4H-silicon carbide, Ge_Si, most stable configuration of each charge state by HSE06 (remark: not checked against measurements) → relaxation volume (charge 0) 3.0 Å³, slope of the formation energy with tensile biaxial strain in the (001) plane (charge 0) -78 meV/%, slope of the formation energy with tensile strain under uniaxial stress along [100] (charge 0) -31 meV/%
bare Mo(110), reaction SiPh(OMe)3 → C9H13O3Si* + H* (by C-H scission; SiPh(OMe)3 = trimethoxy(phenyl)silane), 1.12 nm² cell, gas at 10 Pa by transition-state theory on rev-vdW-DF2//r2SCAN+rVV10 (remark: this method missed its lab check on sticking probabilities; crowded by its periodic images; with estimated vibrations) → Arrhenius activation energy of the reaction from the adsorbed state (250 °C) 0.73 eV, log10 of the rate constant of the reaction from the adsorbed state in s⁻¹ (250 °C) 5.2, log10 of the reverse rate constant in s⁻¹ (250 °C) 0.2, log10 of the reaction probability per collision (250 °C) 0.0
diamond cubic Si (Fd-3m), interstitial Fe, charge +1, 3 unpaired electrons by HSE06 (remark: its small supercell probably lowers the symmetry; rough, as its electronic state depends on the k-points) → on-site force constant of Fe (softest direction) 4.6 eV/Å², on-site force constant of Fe (intermediate direction) 5.5 eV/Å², on-site force constant of Fe (stiffest direction) 7.4 eV/Å²
(La, Nb)-codoped t-ZrO₂ (P42/nmc) with dopants on 12.5% and 12.5% of cation sites, respectively, no applied stress, one SQS realization with cell contents Zr₂₄La₄Nb₄O₆₄ by r2SCAN+rVV10 → mean Bader charge of La 2.16 e, mean Bader charge of Zr 2.69 e, mean Bader charge of Nb 2.83 e, mean Bader charge of O -1.32 e
the hcp Ru(0001) / about 10 Å of melt-quenched W2C / hcp Ru(0001) junction, the lowest in energy of 3 small samples, listed from the bottom up, close-packed rows parallel by PBEsol + Landauer transport (remark: the same calculation in r2SCAN missed its lab check on sharp joins of pure metals; a learned potential made the glass; the film has reacted with the leads) → specific resistance 2.17 fΩ m², mean electron reflection probability 78.5 %, Landauer conductance per area 0.3620 ×10¹⁵ S/m²
β-silicon nitride, Vac_N, charge +2, spin 1/2, on the N site with 3 Si at a mean 1.73 Å, about Cs symmetry, nucleus: Si with 3 N at 1.68 Å, 3.49 Å from the atom with the most spin by PBEsol on HSE06 geometries (remark: this charge is never the stable one; the isotropic part lacks core polarization) → isotropic ²⁹Si hyperfine coupling a -97.3 MHz, axial ²⁹Si hyperfine coupling b (A∥ = a + 2b) -13.1 MHz
Rh (Fm-3m), Pt on Rh's site next to a vacancy of Rh, in the lowest form on its migration path by RPBE (remark: a rival form or path lies close; the same calculation in PBEsol missed its lab check) → relaxation volume -3.4 Å³
AlN(10-10), with one NH2 on each top Al and one H on each top N, band of the C-H stretch of CH2 bonded to C and N (the highest in wavenumber of 3 such; one mode per cell) at the reacting site after the step N-H* + Hf(NEtMe)4 → N-Hf(NEtMe)3* + HNEtMe, 0.9 nm² cell by rev-vdW-DF2 (remark: the product may have lower forms) → harmonic wavenumber 2945 cm-1
polar orthorhombic (Pca21) ZrO2 with Ce on 3.12% of the cation sites, stress-free, one quasi-random Zr31CeO64 cell, uniform polarization reversal through the tetragonal structure by r²SCAN (remark: not checked against measurements) → switching barrier 35.7 meV per formula unit, energy of the reversed state relative to the start, with the dopants left in place -0.1 meV per formula unit, spontaneous polarization (half the charge switched along c) 50.3 μC/cm²
wurtzite ZnO (P63mc), Zr on Zn's site by HSE06 (remark: a further charge may be stable) → highest stable charge 2 e, lowest stable charge 0.00 e
freestanding ZrO₂ membrane with (011) faces and 8 cation layers, derived from the polar oIII polymorph (Pca2_1), polar c axis, 1 O²⁻ moved from the negative face to the positive face per 1×2 surface supercell of 76 Å² by one-shot HSE06 on r2SCAN+rVV10 orbitals and geometries (remark: not checked against measurements) → surface energy (mean of both faces) 1.46 J/m2, energy relative to the bulk monoclinic (P21/c) phase 493.4 meV per cation, energy of the crystal that it was cut from relative to the bulk monoclinic (P21/c) phase 62.4 meV per cation
monoclinic HfO2 (P21/c), Mg on Hf's site, net spin 1 μB at charge +1 and 0 μB at charge 0 by HSE06 (remark: the same atoms are lower as another defect) → transition level above valence band (+1/0) 0.64 eV, transition level below conduction band (+1/0) 5.08 eV